{"compound": "cyclo[CH(CH(CH3)2)CH2CH2CH(CH3)CH2CH2] adsorbed on Ru(10-15)", "method": "r²SCAN+rVV10//rev-vdW-DF2", "remark": "the same calculation in rev-vdW-DF2 missed its lab check", "adsorption energy (negative if bound) [eV]": -1.70, "formation energy (against CH4(g) and H2(g)) [eV]": 5.40}
{"compound": "MeOH adsorbed on dried amorphous SiO2, with strained, exposed Si and 1.4 free OH per nm²", "system": "associative (non-dissociative) adsorption at 0.69 nm⁻²", "method": "r²SCAN+rVV10", "remark": "this method missed its lab check; one small patch, and a learned potential made the glass; the surface is metastable, as it has a lower form", "adsorption energy (negative if bound) [eV]": -1.32}
{"compound": "CF2 adsorbed on hydroxylated monoclinic HfO2(-111), with 2.3 terminal OH and 2.3 bridging OH per nm²", "system": "coverage 0.76 per nm², intact", "method": "RPA@PBEsol//r²SCAN+rVV10", "remark": "not checked against measurements; at best metastable, as a reacted form is lower in r2SCAN+rVV10; a bond of the surface opens", "adsorption energy (negative if bound) [eV]": -1.28}
{"compound": "SiHCl3 on 1 ML H-capped Si(111) (one H atop each top Si)", "system": "associative (non-dissociative) adsorption at 0.87 nm⁻²", "method": "RPBE-D3//r²SCAN+rVV10", "remark": "not checked against measurements", "adsorption energy (negative if bound) [eV]": -0.28}
{"compound": "GeBr4 adsorbed on hydroxylated α-Al2O3(0001), with 15.3 bridging OH per nm²", "system": "coverage 0.73 per nm², intact", "method": "RPBE-D3//r²SCAN+rVV10", "remark": "not checked against measurements", "adsorption energy (negative if bound) [eV]": -0.60}
{"compound": "OH adsorbed on hydroxylated anatase TiO2(001), with 4.7 terminal OH per nm²", "system": "associative (non-dissociative) adsorption at 0.78 nm⁻²", "method": "rev-vdW-DF2//r²SCAN+rVV10", "remark": "not checked against measurements; the real surface's reconstruction is left out", "adsorption energy (negative if bound) [eV]": -0.97}
{"compound": "C2H6 adsorbed on bare InP(110)", "system": "coverage 0.68 per nm², intact", "method": "rev-vdW-DF2//r²SCAN+rVV10", "remark": "the same calculation in r2SCAN+rVV10 missed its lab check", "adsorption energy (negative if bound) [eV]": -0.25}
{"compound": "CH3NCH2 adsorbed on N/Ti-terminated TiN(100)", "method": "rev-vdW-DF2", "remark": "this method missed its lab check", "adsorption energy (negative if bound) [eV]": -1.04, "formation energy (against CH4(g), NH3(g) and H2(g)) [eV]": 2.06}
{"compound": "atomic O adsorbed on bare GaN(10-10)", "system": "coverage 1.01 per nm²", "method": "r²SCAN+rVV10", "remark": "not checked against measurements", "adsorption energy (negative if bound) [eV]": -3.28, "adsorption energy (against half a free O2 molecule) [eV]": -0.45}
{"compound": "SiH4(ads) on Si-precovered Mo(110) with an Si areal density of 10.7 × 10^14 cm⁻²", "system": "supercell area of 1.12 nm²", "method": "rev-vdW-DF2", "remark": "this method missed its lab check on clean surfaces", "adsorption energy (negative if bound) [eV]": -0.25}
{"compound": "Ir(acac)(CO)2 adsorbed on Ir(111) precovered with 5.0 O per nm²", "system": "1.61 nm² cell, acac: acetylacetonate", "method": "RPBE//rev-vdW-DF2", "remark": "the same calculation in rev-vdW-DF2 missed its lab check on clean surfaces", "adsorption energy (negative if bound) [eV]": -0.30, "change in adsorption energy from the clean surface (positive if weaker) [eV]": 0.66}
{"compound": "Si2Cl6 adsorbed on Si-terminated CoSi2(111) precovered with 2.7 Co per nm²", "system": "1.12 nm² cell", "method": "optB88-vdW//rev-vdW-DF2", "remark": "the same calculation in rev-vdW-DF2 missed its lab check on clean surfaces", "adsorption energy (negative if bound) [eV]": -1.14}
{"compound": "Al(C2H5)2Cl on the mixed aluminum/nickel-terminated NiAl (110) surface", "method": "r²SCAN+rVV10//rev-vdW-DF2", "remark": "the same calculation in rev-vdW-DF2 missed its lab check", "adsorption energy (negative if bound) [eV]": -1.47, "formation energy (against Al(s), CH4(g), HCl(g) and H2(g)) [eV]": 0.55}